{"compound": "Cd3InGa2Sb3S3", "space_group": "Cm", "method": "optPBE-vdW", "enthalpy of formation [eV atom⁻¹]": -0.4}
{"compound": "LaYAuZn", "space_group": "P4mm", "method": "DFT (r2SCAN)", "enthalpy of formation [eV atom⁻¹]": -0.6}
{"compound": "orthorhombic Hf2Nb2CN", "space_group": "No. 65", "method": "DFT (r2SCAN)", "enthalpy of formation [eV atom⁻¹]": -0.9}
{"compound": "Al5PAs2Sb2", "space_group": "R3m", "method": "DFT (r2SCAN)", "enthalpy of formation [eV atom⁻¹]": -0.5}
{"compound": "cubic Co3NiFe4", "space_group": "No. 229", "method": "DFT (r2SCAN)", "enthalpy of formation [eV atom⁻¹]": -0.2}
{"compound": "tetragonal YPd2P2", "space_group": "No. 123", "method": "PET-OMat-S (machine-learned potential)", "enthalpy of formation [eV atom⁻¹]": -0.9}
{"compound": "In4NAs2Sb", "space_group": "P3m1", "method": "hybrid DFT (HSE06)", "enthalpy of formation [eV atom⁻¹]": 0.0}
{"compound": "Ba3B2Ti3O12", "space_group": "P-62m", "method": "SevenNet-0 (machine-learned potential)", "enthalpy of formation [eV atom⁻¹]": -3.0}
{"compound": "Y2CuGe", "space_group": "Amm2", "method": "DFT (r2SCAN)", "enthalpy of formation [eV atom⁻¹]": -0.7}
{"compound": "cubic Co4Ti3Mn", "space_group": "No. 229", "method": "PET-OMat-S (machine-learned potential)", "enthalpy of formation [eV atom⁻¹]": -0.4}
{"compound": "tetragonal SrBaZnN2", "space_group": "No. 107", "method": "SevenNet-l3i5 (machine-learned potential)", "enthalpy of formation [eV atom⁻¹]": -0.5}
{"compound": "Li3PS4", "space_group": "P-43m", "method": "DFT (r2SCAN)", "enthalpy of formation [eV atom⁻¹]": -1.0}
{"compound": "tetragonal MgLaSn", "space_group": "No. 129", "method": "DFT-PBEsol", "enthalpy of formation [eV atom⁻¹]": -0.6}
{"compound": "ζ-Ti4N3", "method": "r²SCAN+SOC", "remark": "doubtful: it includes the strain energy of another functional's geometry", "enthalpy of formation [eV atom⁻¹]": -1.8}
{"compound": "trigonal Zn8S7Se", "space_group": "No. 156", "method": "PET-MAD-S 1.6 (machine-learned potential)", "enthalpy of formation [eV atom⁻¹]": -1.0}
{"compound": "monoclinic Mg4S2SeTe", "space_group": "No. 8", "method": "SG4", "enthalpy of formation [eV atom⁻¹]": -1.1}